Q: What does r²SCAN give for a-InGaZnO4 with interstitial H (mean of O bonded to 2 In and 2 Zn) (remark: a learned potential made the glass; not checked against measurements)?
A: The energy relative to the average O site, charge +1 is -0.05 eV.